PBEsol+DMFT run on hexagonal Co5Fe [No. 189] finished: largest lasting moment of a d shell in the paramagnet = 1.447 μB, largest instantaneous moment of a d shell = 2.239 μB, mass enhancement of the quasiparticles = 2.155